DFT results

tetragonal In4SbAsP2 (space group P-42m) was studied in GGA-PBE (remark: doubtful), where its elastic Debye temperature equals 222.7 K.
monoclinic ordered Cd0.375Zn0.625S (space group Pm) was studied in PET-OMat-S (machine-learned potential), where its elastic Debye temperature equals 287.7 K.
Within GGA-PBE, CdInAlO4 (space group R3m) is found to have an elastic Debye temperature of 368.3 K.
trigonal Cd8S4TeSe3 (space group P3m1) was studied in PET-OMAD-S (machine-learned potential), where its elastic Debye temperature equals 187.3 K.
monoclinic Sc3InGa2N6 (space group Cm) was studied in GGA-PBEsol, where its elastic Debye temperature equals 644.8 K and its hole mass (harmonic mean over directions) equals 0.596 m_e.
Within MACE-MPA-0 (machine-learned potential), orthorhombic InAl4P3As2 (space group Imm2) is found to have an elastic Debye temperature of 390.9 K.
orthorhombic Cu3RhCo2Al6 (space group Cmmm) was studied in PET-OMat-S (machine-learned potential), where its elastic Debye temperature equals 439.1 K.
cubic ordered Sc0.25Al0.75N (space group Pm-3m) was studied in SevenNet-0 (machine-learned potential), where its elastic Debye temperature equals 1010 K.
cubic K2TaBiO6 (space group Fm-3m) was studied in SevenNet-l3i5 (machine-learned potential), where its elastic Debye temperature equals 491.8 K.
Within MACE-MPA-0 (machine-learned potential), cubic Ca6SiCO2 (space group Fm-3m) is found to have an elastic Debye temperature of 482.5 K.
cubic Zr3TaC4 (space group Pm-3m) was studied in r2SCAN+D3(BJ)-ATM, where its elastic Debye temperature equals 686.7 K.
tetragonal ordered HgSe0.5S0.5 (space group P-4m2) was studied in Stillinger-Weber (force field), where its elastic Debye temperature equals 182.6 K.